r²SCAN run on amorphous InZnO_x (In/Zn = 1/2), O atom (bonded to 3 Zn; 3.24 Å from the defect) at an O vacancy holding two H (charge +2; as one H on metal and a hydroxyl; the missing O was bonded to 2 In and 2 Zn; nearest metals Zn at 2.0 Å, In at 2.1 Å, In at 2.6 Å, Zn at 3.0 Å and Zn at 3.0 Å) (remark: such values missed their lab check; a learned potential made the glass) finished: quadrupole coupling C_Q of ¹⁷O = 4.60 MHz, field-gradient asymmetry η = 0.35
r²SCAN with semicore states run on amorphous 4:1:1 indium-gallium-zinc oxide, O atom (bonded to 3 In at 2.06 to 2.11 Å), pristine structure from quench run 3 (remark: such values missed their lab check; a learned potential made the glass) finished: quadrupole coupling C_Q of ¹⁷O = 4.45 MHz